| Formula | Case | Method | Remark | Dissociation energy at 0 K [eV] |
|---|---|---|---|---|
| gas-phase C2F3Cl fragmentation yielding CFCl and CF2 | parent molecule: chlorotrifluoroethylene | ωB97M-V//ωB97X-D3(BJ) | not checked against measurements | 3.43 |
| Ni(N2) → Ni + N2 (gas phase) | - | ωB97M-V//ωB97X-D3(BJ) | not checked against measurements; unsure, as CCSD(T) disagrees | 0.23 |
| gas-phase dissociation Ru(allyl)Br → Ru(allyl) + Br | - | ωB97M-V//ωB97X-D3(BJ) | not checked against measurements | 3.49 |
| cleavage of the SiClI2–Cl bond in gas-phase SiCl2I2 | - | ωB97M-V//ωB97X-D3(BJ) | not checked against measurements | 4.48 |
| gas-phase Sb(OH)2 fragmentation yielding Sb(OH) and OH | - | B2GP-PLYP-D3(BJ)//ωB97X-D3(BJ) | not checked against measurements | 3.38 |
| gas-phase dissociation TiCp(OMe)3 → Ti(OMe)3 + Cp | - | ωB97M-V//ωB97X-D3(BJ) | not checked against measurements | 2.83 |
| cleavage of the RuO–Cl bond in gas-phase RuOCl | - | r2SCAN-D4//ωB97X-D3(BJ) | not checked against measurements; a ground state's spin is unsure | 3.72 |
| gas-phase Y(OH)2 fragmentation yielding Y(OH) and OH | - | B2GP-PLYP-D3(BJ)//ωB97X-D3(BJ) | not checked against measurements | 4.95 |
| gas-phase dissociation Hf(NH2)2(NMe2) → Hf(NH2)(NMe2) + NH2 | - | r2SCAN-D4//ωB97X-D3(BJ) | not checked against measurements | 4.61 |
| gas-phase dissociation AlMe2(vinyl) → AlMe2 + C2H3 | - | PBE0-D3(BJ)//ωB97X-D3(BJ) | not checked against measurements | 3.74 |
| the gas-phase dissociation WI → W + I | - | ωB97M-V//ωB97X-D3(BJ) | not checked against measurements; includes a large, rough spin-orbit shift; a ground state's spin is unsure | 2.87 |
| cleavage of the GaH(NH3)–H bond in gas-phase GaH2(NH3) | - | CCSD(T)//ωB97X-D3(BJ) | not checked against measurements | 1.98 |
| gas-phase dissociation ZnCl2(thf) → ZnCl2 + THF | thf: tetrahydrofuran | ωB97M-V//ωB97X-D3(BJ) | not checked against measurements | 0.79 |
| the gas-phase dissociation MeCpH → MeCp + H | parent molecule: 1-methylcyclopentadiene | CCSD(T)//ωB97X-D3(BJ) | not checked against measurements | 3.45 |
| gas-phase dissociation EtOH → C2H5 + OH | parent molecule: ethanol | PBE0-D3(BJ)//ωB97X-D3(BJ) | not checked against measurements | 3.84 |
| cleavage of the CrF–O bond in gas-phase CrOF | - | CCSD(T)//ωB97X-D3(BJ) | not checked against measurements; some of this molecule's thresholds have a large triples correction | 5.38 |
| cleavage of the SnBr3–Br bond in gas-phase SnBr4 | - | B2GP-PLYP-D3(BJ)//ωB97X-D3(BJ) | not checked against measurements | 2.92 |
| cleavage of the OsH2–H bond in gas-phase OsH3 | - | r2SCAN-D4//ωB97X-D3(BJ) | not checked against measurements | 3.04 |
| the gas-phase dissociation Pd(allyl)2 → Pd(allyl) + allyl | - | r2SCAN-D4//ωB97X-D3(BJ) | not checked against measurements | 3.00 |
| gas-phase diatomic ClF dissociating to Cl + F | - | CCSD(T)//ωB97X-D3(BJ) | not checked against measurements | 2.53 |
| cleavage of the HfF–Cl bond in gas-phase HfFCl | - | B2GP-PLYP-D3(BJ)//ωB97X-D3(BJ) | not checked against measurements | 5.06 |
| the gas-phase dissociation SiH3(CF3) → SiH2(CF3) + H | - | ωB97M-V//ωB97X-D3(BJ) | not checked against measurements | 3.98 |
| gas-phase dissociation Zr(NCO)(OMe)3 → Zr(OMe)3 + NCO | - | ωB97M-V//ωB97X-D3(BJ) | not checked against measurements | 5.23 |
| Li(OH) → Li + OH (gas phase) | - | ωB97M-V//ωB97X-D3(BJ) | not checked against measurements | 4.38 |